{"compound": "PtAl", "space_group": "P213", "system": "free-standing 1.09 nm diameter [111] nanowire, 54 atoms per repeat, as Al27Pt27", "method": "r²SCAN", "remark": "partly reconstructed from the ideal cut", "DOS at E_F [states/(eV atom)]": 0.460}
{"compound": "clean (0001) facet of Ru", "system": "reaction [C5H6O2]H* + HfCp(NMe2)3 → [C5H6O2]Hf(C5H5)(NMe2)2* + HNMe2 (HfCp(NMe2)3 = (cyclopentadienyl)tris(dimethylamido)hafnium) at a full inhibitor layer of acetylacetone (enol) (bound by Hacac → C5H7O2* + ½ H2; 2.5 per nm²), 1.57 nm² cell", "method": "r²SCAN+rVV10", "remark": "not checked against measurements", "apparent activation energy relative to the separated reactants [eV]": -0.27, "E_a from the adsorbed state [eV]": 0.76, "ΔE_rxn (separated reactants → adsorbed products) [eV]": -0.82, "ΔE_rxn (separated reactants → separated products) [eV]": -0.48}
{"compound": "amorphous TiO2 with 4.1 OH per nm²", "system": "reaction O-H* + MoO2Cl2 → O-MoO2Cl* + HCl at a full inhibitor layer of acetylacetone (enol) (bound by Hacac + OH* → C5H7O2* + H2O; 2.0 per nm²), less one molecule per cell,, 1.46 nm² cell, gas at 10 Pa", "method": "transition-state theory on ωB97M-V//r²SCAN+rVV10", "remark": "not checked against measurements; from a constrained structure, not a true saddle; one patch of a glass that a learned potential made; with estimated vibrations", "activation energy for reaction out of the adsorbed state from the Arrhenius equation at 400 °C [eV]": 0.70, "log10(k/s⁻¹) from the adsorbed state at 400 °C": 7.3, "decadic logarithm of the reaction probability per incident molecule at 400 °C": -1.9}
{"compound": "amorphous-phase InGaZnO4", "system": "Zn atom (bonded to 4 O; 2.89 Å from the defect) at an O vacancy holding one H (charge -1; as H on metal; the missing O was bonded to 1 Ga and 2 Zn; nearest metals Zn at 1.9 Å, Ga at 2.0 Å, Zn at 2.1 Å, Ga at 2.6 Å and Zn at 2.9 Å)", "method": "r²SCAN", "remark": "such values missed their lab check; a learned potential made the glass; metals trap two of the electrons, and in HSE06 such forms are almost never as stable as charge +1; includes a lasting rearrangement of the glass", "QCC C_Q for Zn-67 [MHz]": -12.4, "asymmetry η_Q of the quadrupole coupling tensor": 0.30}
{"compound": "the reaction Ti(CH3CH(CH3)O)(CH3C(CH3)O)* → Ti(CH3CH(CH3)O)* + CH3C(CH3)O* on N/Ti-terminated TiN(100)", "method": "r²SCAN+rVV10//rev-vdW-DF2", "remark": "this method puts whole depositions too far uphill", "Δ_rE for separately adsorbed species [eV]": 1.93}
{"compound": "low quartz (silicon dioxide)", "system": "C substituting for O (C_O), net spin 1 μB at charge +1 and 2 μB at charge 0, in a metastable form at charge +1", "method": "HISS + one-dimensional multiphonon theory with HSE06 coupling", "remark": "one charge is never the lowest (negative U); such values missed their lab check badly, and real capture can be far faster", "hole capture cross section by direct multiphonon emission at 300 K for the defect in charge state 0 [cm²]": 2.1e-17}
{"compound": "non-crystalline In–Ga–Zn oxide with [In]:[Ga]:[Zn] = 5:1:3", "system": "Ga atom (neighbours O at 1.81, 1.83, 1.83 and 1.92 Å; nearest metal Zn at 3.24 Å; 2.41 Å from the defect) at interstitial H (charge +1; as a hydroxyl; nearest metals Zn at 2.2 Å, Ga at 2.4 Å, In at 2.5 Å, In at 2.8 Å and In at 2.9 Å)", "method": "HSE06 ΔSCF on r²SCAN geometries", "remark": "not checked against measurements; a learned potential made the glass; without the cell's charged background, about 0.2 eV higher per unit of positive charge", "core-electron binding energy shift ΔCEBE of Ga 2p from the Ga mean in the defect-free film [eV]": -0.07}
{"compound": "reaction of Al(CH3)2Cl with SiHCl3 to form Al(SiCl3)(CH3)2 and HCl in the gas phase", "method": "ωB97M-V//ωB97X-D3(BJ)", "Eckart κ(T) for the highest transition state at T = 100 °C": 1.1, "Eckart κ(T) for the highest transition state at T = 200 °C": 1.1, "Eckart κ(T) for the highest transition state at T = 300 °C": 1, "Eckart κ(T) for the highest transition state at T = 400 °C": 1}